Computed values

Crystal  System  Theory  Remark  Result
amorphous InGaZnO4 of low density (5.53 g/cm³)  O atom (bonded to 2 Ga and 1 Zn; 2.81 Å from the defect) at an O vacancy holding one H (charge +1; as H on metal; the missing O was bonded to 1 In and 2 Ga; nearest metals Ga at 1.7 Å, In at 2.2 Å, Ga at 2.5 Å, Zn at 3.0 Å and Ga at 3.5 Å)  LAK on r2SCAN geometries  such values missed their lab check; a learned potential made the glass  NQCC C_Q for ¹⁷O 4.45 MHz
diamond cubic silicon  point defect Ni_Si, charge +1, spin 1/2, about C3v symmetry, nucleus: Si with 4 Si at 2.35 to 2.36 Å, 5.87 Å from the atom with the most spin, mean of 3 alike  r2SCAN on HSE06 geometries  sensitive to the k-mesh  Voronoi spin population of the atom 0.028 electrons
non-crystalline SiO2 with 4.1 surface OH groups per square nanometer  tris(dimethylamino)silane adsorbed on a full inhibitor layer of (dimethylamino)trimethylsilane (bound by SiMe3(NMe2) + H* → SiC3H9* + C2H7N; 2.8 per nm²), less one molecule per cell,, supercell area of 1.45 nm²  r2SCAN+rVV10  one patch of a glass that a learned potential made; the slab has a lower form  interatomic distance of the closest molecule–inhibitor hydrogen–hydrogen pair 2.17 Å; height of the precursor Si atom above the topmost heavy atom of the undisturbed layer 0.5 Å; Bader charge of the adsorbate 0.02 e
zinc-blende silicon carbide  point defect Sb_C, defects of charge +1, ignoring scattering from mobile carriers  PBEsol (partly with r2SCAN force constants) + T-matrix and Boltzmann transport  the same calculation in r2SCAN missed its lab check on dopants that give free carriers; the defect's scattering is probably a little low; may not be converged in the phonon mesh  number density of defects degrading the 300 K lattice thermal conductivity by 10% 1.5e+18 cm⁻³; number density of defects degrading the 300 K lattice thermal conductivity by 50% 3.9e+19 cm⁻³